Simulation summary

optB86b-vdW predicts that a bilayer of H-WSTe (Te-W-S from the bottom) on H-WSTe (S-W-Te from the bottom) sliding from AbA BcB to AbA CaC stacking (sites lettered from the bottom, anions in capitals) (remark: the same calculation in r2SCAN+rVV10 missed its lab check; sensitive to the choice of valence shells) has a width of a shear domain wall (Frenkel-Kontorova model) of 4.41 nm.

r²SCAN+rVV10 gives two parallel WSi$_2$N$_4$ layers sliding from AbBcBbA BcCaCcB to AbBcBbA CaAbAaC registry (out-of-plane pressure of 4 GPa, stacking labeled bottom to top, anions in uppercase) (remark: this method missed its lab check) a width of a shear domain wall (Frenkel-Kontorova model) of 5.11 nm.

LDA gives a bilayer of MoSiGeN4 (N-Ge-N-Mo-N-Si-N from the bottom) on MoSiGeN4 (N-Si-N-Mo-N-Ge-N from the bottom) sliding from AbBcBbA BcCaCcB to AbBcBbA CaAbAaC stacking (sites labeled bottom to top, uppercase for anions and lowercase for cations) (remark: the same calculation in r2SCAN+rVV10 missed its lab check) a width of a shear domain wall (Frenkel-Kontorova model) of 7.09 nm.

optB86b-vdW predicts that a WSSe/WSSe bilayer whose lower layer has its Se side up and upper layer its Se side down (S-W-Se then Se-W-S from the bottom), sliding from AbA BcB to AbA CaC (ε$_{biaxial}$ = -2%, registry given bottom first, anions in caps) (remark: the same calculation in r2SCAN+rVV10 missed its lab check; sensitive to the choice of valence shells) has a width of a shear domain wall (Frenkel-Kontorova model) of 4.84 nm.